Computed values

| Compound | Space group | System | Theory | Remark | Result |
|---|---|---|---|---|---|
| Y2Ga2Se | R-3m, no. 166 | - | WC | doubtful: it includes the strain energy of another functional's geometry | ΔE_f -1.21 eV per atom |
| YRhAu2 | I-4m2, no. 119 | - | TM | doubtful: it includes the strain energy of another functional's geometry | ΔE_f -0.57 eV per atom |
| SrCaMg4Al4N8 | P1, no. 1 | - | DFT-LDA | - | conduction-band effective mass 0.30 mₑ |
| rock-salt CaO | Fm-3m | Sc substituting for Ca, 6.25% Sc | r²SCAN | - | cell parameter a 4.767 Å; ⟨d_NN⟩ (dopant site, 6-fold coordination) 2.241 Å; relative variation of the volume per atom -1.714 % |
| SrCuSb(11-20) surface | P63/mmc, no. 194 | 4.5 Å thick film | GGA-PBEsol | - | computed direct band gap 1.136 eV |
| Ta3Cr | P4/mmm | - | HSE | - | density of states within about 0.2 eV of the Fermi energy 0.941 states/eV per atom; ⟨v_F⟩ 5.070 10⁵ m/s |
| AuZn4Ga | P4/mmm | Si substituting for Ga, 1 in 4 | rev-vdW-DF2 | - | density of states within about 0.4 eV of the Fermi energy 0.256 states/eV per atom |
| NaLiMnS2 | P1, no. 1 | neutral V_Li defect, 30-atom supercell, referenced to the pure elements | MACE-MPA-0 (machine-learned potential) | - | E_f 2.21 eV |